Crystal & Space group & Case & Theory & Remark & Result \\
\hline
cubic Y2O3 & Ia-3 & Si on Y's site next to interstitial O, charge -1, C1 symmetry & HSE06 at r2SCAN's lattice & - & mean separation of the defect's silicon atom from 4 neighbouring oxygen atoms 1.645 angstrom; shortest O–Si bond length at the defect 1.625 angstrom \\
wurtzite AlN & P63mc & Pd on Al's site, net spin 1 μB at charge -2 and 0 μB at charge -3 & r2SCAN meta-GGA & - & mass-weighted displacement ΔQ between charge states -2 and -3 4.58 amu^½ Å; largest single-atom relaxation between charge states -2 and -3 0.39 angstrom \\
reaction H2* → 2 H* on Al-terminated θ-CuAl2(001) precovered with 7.5 I per nm² & - & supercell area of 1.46 nm² & r2SCAN+rVV10//rev-vdW-DF2 & the same calculation in rev-vdW-DF2 missed its lab check on clean surfaces' barriers; the surface itself rearranges; the layer rearranges into a higher form than its reference, and a lower one may exist; may include a further rebuilding of the surface & energy barrier for the surface reaction from the adsorbed initial state 1.10 eV; reverse activation energy relative to the separately adsorbed products 1.02 eV; apparent activation barrier, referenced to the gas-phase reactant 1.05 eV; transition-state energy relative to that on the clean surface, both referenced to the gas phase 0.54 eV \\
gaseous FeH & - & name: iron monohydride & PBE0-D3(BJ)//ωB97X-D3(BJ) & - & adiabatic electron affinity EA_ad 0.82 eV \\
WOF$_4$ + CH$_3$SH → WO(CH$_3$S)F$_3$ + HF (gas-phase protonolysis) & - & - & transition-state theory with Eckart tunneling on r2SCAN-D4//ωB97X-D3(BJ) & the same calculation in ωB97M-V missed its lab check on rates & log10(k$_∞$/cm³ molecule⁻¹ s⁻¹) at 100 °C -18.7; log10(k$_∞$/cm³ molecule⁻¹ s⁻¹) at 200 °C -17.7; log10(k$_∞$/cm³ molecule⁻¹ s⁻¹) at 300 °C -17.1; log10(k$_∞$/cm³ molecule⁻¹ s⁻¹) at 400 °C -16.5 \\
hexagonal La2O3 & P-3m1 & Y on La's site next to Y on La's site, charge +1, spin 1/2, about Cs symmetry, nucleus: La with 7 O at 2.33 to 2.93 Å, 2.93 Å from the atom with the most spin & HSE06 hybrid DFT & - & Voronoi spin population of the atom -0.001 electrons; p-orbital spin population in the atom's PAW sphere 0.001 electrons; N$_d$↑ − N$_d$↓ in the atom's PAW sphere -0.001 electrons \\
diffusion of N along the Σ9 (221)[1$\bar{1}$0] symmetric tilt grain boundary of fcc Rh & - & - & RPBE & the same calculation in r2SCAN missed its lab check & sum of migration energy along [1$\bar{1}$0] and any defect formation energy 0.62 eV; sum of migration energy along [11$\bar{4}$] and any defect formation energy 1.36 eV; minimum activation energy over directions, referenced to bulk diffusion -0.51 eV; effective boundary activation energy with segregation, Q$_{gb}$ + E$_{seg}$, minus the bulk activation energy (lowest-Q direction) -1.45 eV \\
Tm-substituted polar orthorhombic ZrO$_2$ with Tm on 12.5% of cation sites and 3.12% of the O sites vacant to compensate it & - & stress-free, Zr$_{28}$Tm$_4$O$_{62}$ SQS supercell, one configuration & HSE06 on r2SCAN+rVV10 geometries & not checked against measurements; 4f levels left out & calculated band gap E$_g$ (counting any defect levels) 5.13 eV \\
OH/H-terminated Ge(100)-(2×1) (one of each per dimer, all OH on the same side of the dimer row) & - & Si atom (in ClH2Si; bonded to 2 H and Cl, and to O of the surface) of the adsorbed product of the step O-H* + SiH2Cl2 → O-SiH2Cl* + HCl, at a coverage of 0.78/nm² & r2SCAN on r2SCAN+rVV10 geometries & the product may have lower forms & ground-state partial charge on Si from Bader analysis 2.85 e; Bader charge of Si with the core hole (hole charge included) 2.31 e; gain in QTAIM electron population of the adsorbate due to the core hole (exaggerates the charge transfer) 0.32 \\
β-Si$_3$N$_4$(0001) surface with 6.0 NH$_2$/nm² and 6.0 NH/nm² & - & reaction N-Si(NCO)3* + NH3 → N-Si(NCO)2(NH2)* + HNCO (co-reactant's ligand exchange; following N-H* + Si(NCO)4 → N-Si(NCO)3* + HNCO; the grafted Si is bonded to one NH of the surface), cell area 1.50 nm² & RPBE//r2SCAN+rVV10 & not checked against measurements & reactant adsorption energy (negative if bound) 0.23 eV; net energy change from isolated reactants to isolated products at the most favorable site examined 0.22 eV \\
a Ga vacancy near the interface of pseudomorphic In0.5Ga0.5As on InP(001) & - & 5.2 Å into the In0.5Ga0.5As from interface 1, at a site bonded to 4 As & TASK & one site in one model; the defect moves or rebonds away from this site; a broken-symmetry spin state; the same calculation in HSE06 missed its lab check & effective U for charge state -1 0.00 eV \\
4H-SiC & - & $\mathrm{Ga_{Si}}$–$\mathrm{Mg_{Si}}$ pair, lowest formation energy configuration for each q & DD-r2SCAN & the spin is unsure; not checked against measurements & acceptor ionization energy (−1/0) 0.80 eV; rate of change with pressure of E$_T$ − E$_V$ for the (0/-1) level 1 meV/GPa; pressure coefficient of the energy separation from the (0/-1) level up to the CBM 2 meV/GPa \\
hydroxylated α-Al2O3(0001), with 15.3 bridging OH per nm² & - & band of the O-H stretch of OH bonded to two Al (the lower in wavenumber of 2 such; one mode per cell) at the reacting site before the step O-H* + Si(nPr)Cl3 → O-Si(nPr)Cl2* + HCl, 1.4 nm² cell & rev-vdW-DF2 & - & avg. bond length (stretching bonds) 0.972 angstrom \\
amorphous indium gallium zinc oxide with an atomic ratio of In:Ga:Zn = 1:4:1 & - & Ga atom (bonded to 5 O; 3.82 Å from the defect) at an O vacancy (charge +2; the missing O was bonded to 1 Ga and 2 Zn; nearest metals Ga at 2.2 Å, Zn at 2.4 Å, Zn at 2.6 Å, Ga at 3.2 Å and Ga at 3.5 Å) & LAK on r2SCAN geometries & such values missed their lab check; a learned potential made the glass; includes a lasting rearrangement of the glass & gallium-71 quadrupolar coupling C_Q 19.3 MHz \\
freestanding ZrO$_2$ membrane with ($\bar{1}$11) faces and 6 cation layers, derived from the monoclinic P21/c polymorph & - & clean surfaces, 2 Dy substituting for Zr and 1 O vacancy per 44 Å² cell, dopants in the central layers & LDA on r2SCAN+rVV10 geometries & not checked against measurements & Dy solution energy with bixbyite Dy$_2$O$_3$ as the Dy source and monoclinic ZrO$_2$ as the sink 0.606 eV per Dy; doping-induced change in vacuum-level offset (absolute value) 0.35 eV \\
amorphous indium gallium zinc oxide with an atomic ratio of In:Ga:Zn = 3:1:2 & - & O atom (bonded to 1 Ga and 2 Zn; 3.87 Å from the defect) at interstitial H (charge -1; as a hydroxyl; nearest metals Ga at 2.3 Å, Zn at 2.5 Å, In at 2.6 Å, In at 2.8 Å and Zn at 2.8 Å) & LAK on r2SCAN geometries & such values missed their lab check; a learned potential made the glass; it may ionize in a larger cell; metals trap two of the electrons, and in HSE06 such forms are almost never as stable as charge +1 & ¹⁷O quadrupolar coupling constant C_Q 3.86 MHz \\
Pt & Fm$\bar{3}$m, cubic & Si replacing Pt at the coherent twin interface with (111) twin plane & r2SCAN meta-GGA & this method missed its lab check; a lower structure may be missing & Δγ per 1% of sites (dilute random solution estimate) -1.6 mJ/m² \\
W2C & P-31m & F trapped at a vacancy of C, the lowest of the inequivalent C sites & r2SCAN meta-GGA & not checked against measurements; includes the vacancy's move to another kind of site & log₁₀(N$_{vac}$/N$_{host}$) for a trapped F fraction of 0.5 at T = 100 °C -1.6; log₁₀(N$_{vac}$/N$_{host}$) for a trapped F fraction of 0.5 at T = 400 °C -1.0; log₁₀(N$_{vac}$/N$_{host}$) for a trapped F fraction of 0.5 at T = 800 °C -0.7 \\
amorphous indium gallium zinc oxide with an atomic ratio of In:Ga:Zn = 10:1:1 & - & O atom (bonded to 2 In, 1 Ga and 1 Zn; 3.16 Å from the defect) at an O vacancy (charge 0; the missing O was bonded to 2 In and 1 Ga; nearest metals In at 1.7 Å, Ga at 1.8 Å, In at 2.6 Å, Zn at 3.7 Å and Ga at 3.8 Å) & HSE06 on r2SCAN geometries & such values missed their lab check; a learned potential made the glass & ¹⁷O quadrupolar coupling constant C_Q -2.86 MHz \\
hydroxylated monoclinic HfO2(-111), with 2.3 terminal OH and 2.3 bridging OH per nm² & - & band of the symmetric C-H stretch of CH2 bonded to C and Ga (one mode per cell) at the reacting site after the step O-H* + GaEt3 → O-GaEt2* + C2H6, 1.3 nm² cell & r2SCAN+rVV10 & not checked against measurements; the product may have lower forms & per-cell infrared absorption intensity for light polarized normal to the surface 0.5 km/mol \\
BAs & F-43m & in tension along [211], other stresses relaxed & r2SCAN meta-GGA & on a k-mesh that may miss the band edges & calculated bandgap under a tensile strain of 0% 1.37 eV; calculated bandgap under a tensile strain of 1% 1.30 eV; calculated bandgap under a tensile strain of 2.5% 1.20 eV; calculated bandgap under a tensile strain of 5% 1.01 eV; calculated bandgap under a tensile strain of 7.5% 0.83 eV; calculated bandgap under a tensile strain of 10% 0.66 eV \\
single Pt atom adsorbed on the Ir(111) surface at a biaxial tensile strain of 1.5% & - & - & r2SCAN+rVV10 & - & shortest adatom–Ir bond length at the global-minimum site 2.56 angstrom; vertical adatom height in the most favourable adsorption site, referenced to the clean surface's outermost atom 2.01 angstrom; Bader partial charge at the energetically preferred site -0.16 e; abs(m$_s$) of the adatom from Hirshfeld partitioning, lowest-energy adsorption site 0.00 Bohr magnetons \\
clean rutile-type GeO$_2$(110) & - & etch step CH2F2(g) → CH2F (on 1 O) + F (on 1 Ge) (CH2F2 breaking its C-F bond), cell area 1.07 nm² & r2SCAN+rVV10 & sensitive to the slab's thickness & fluorine–carbon separation in the transition state for the bond that breaks 2.05 angstrom; lower bound on the imaginary frequency of the transition state 223 1/cm \\
Ni2Si & Pnma & Re on Si's site & PBEsol on r2SCAN geometries & not checked against measurements & heat of solution of rhenium (references: bulk Re and bulk Si) 3.49 eV \\